Calculated properties

Q: What does PBEsol give for a thin (101)-oriented layer of HfPt₂ (thickness ≈ 13 Å, indexed as {301} in the underlying tetragonal cell, Cu substituted for the outermost Pt)?
A: The average nearest-neighbor distance is 2.660 Å, the geometric thickness (center to center of the outermost atoms) is 11.16 Å and the substituent–host nearest-neighbor distance in the film is 2.540 Å.

Q: What does HSE06 give for a neutral In vacancy (4-fold site) in triclinic Sr₃In₇Ga₄ (P1̄, No. 2) (28 atoms/cell)?
A: The D(E) averaged from about 0.4 eV below to about 0.4 eV above EF is 0.325 states/eV per atom.

Q: What does HSEsol+SOC give for a (100)-oriented surface of tetragonal MgAuZn₂ (I4̄m2, No. 119) (10.1 Å thin film)?
A: The theoretical Eg is 0.0 eV.

Task: estimate the LDA result for a neutral H vacancy in rhombohedral YHBr₂ (R3m, No. 160) (28 atoms/cell).
Answer: total spin magnetic moment of the cell 1.001 μB and largest single-site spin moment (m_max) 0.177 μB

Task: estimate the r2SCAN+SOC result for a (110)-oriented surface of tetragonal AuCu₄ (I4/m, No. 87) (8.3 Å thin film) (remark: doubtful).
Answer: D(E) averaged from about 0.2 eV below to about 0.2 eV above EF 0.335 states/eV per atom

Task: estimate the rev-vdW-DF2 result for In replacing Ag in tetragonal Y₂CrAgC (P4/mmm, No. 123) (sublattice concentration 1/6).
Answer: D(E) averaged from about 0.4 eV below to about 0.4 eV above EF 0.587 states/eV per atom, DOS spin polarization near EF -19.09 %, total spin magnetic moment of the cell 14.34 μB and largest single-site spin moment (m_max) 2.539 μB

Q: What does PBEsol give for a neutral Si vacancy in hexagonal CaZnSi (P6₃/mmc, No. 194) (54 atoms/cell)?
A: The D(E) averaged from about 0.4 eV below to about 0.4 eV above EF is 0.328 states/eV per atom.

Q: What does r2SCAN+rVV10 give for tetragonal RhIn₄ (P4/mmm, No. 123)?
A: The D(E) averaged from about 0.2 eV below to about 0.2 eV above EF is 0.499 states/eV per atom.

Q: What does r²SCAN give for cubic MnCoPtZn (F4̄3m, No. 216)?
A: The a-axis lattice constant is 5.968 Å.

Q: What does rev-vdW-DF2 give for a (100)-oriented surface of tetragonal SrAu₂Al₂ (I4/mmm, No. 139) (4.3 Å thin film) (remark: doubtful: it includes the strain energy of another functional's geometry)?
A: The specific surface energy is 1.2 J/m^2.

Task: estimate the GAM result for Ga replacing Al in cubic Nb₆PtAl (Pm3̄, No. 200) (sublattice concentration 1/4).
Answer: substitution energy -0.3 eV

Task: estimate the PBEsol result for Bi replacing Pd in MoSi2-type Ti₂Pd (I4/mmm, No. 139) (sublattice concentration 1/9).
Answer: D(E) averaged from about 0.4 eV below to about 0.4 eV above EF 0.877 states/eV per atom

Task: estimate the HSE06 result for tetragonal BaGaAl (P4/nmm, No. 129).
Answer: theoretical energy separation between the highest filled and lowest empty states 0.000 eV

Q: What does r2SCAN+SOC give for neutral Nb on the Mo site in trigonal NbWMoS₆ (P3m1, No. 156) (36 atoms/cell)?
A: The D(E) averaged from about 0.4 eV below to about 0.4 eV above EF is 0.338 states/eV per atom.

Q: What does N12 give for Ca replacing Na (site 1 of 2) in monoclinic Na₂InRhO₄ (P2/m, No. 10) (sublattice concentration 1/8) (remark: doubtful: it includes the strain energy of another functional's geometry)?
A: The substitution energy is -1.0 eV.

Experimentally, bulk LiYF4 (scheelite, I41/a) has a band gap of 10.3 eV (single crystal).
Q: What does PBEsol give for a (001)-oriented surface of tetragonal LiYF₄ (lithium yttrium tetrafluoride) (I4₁/a, No. 88) (5.3 Å thin film)?
A: The theoretical Eg (direct) is 7.024 eV.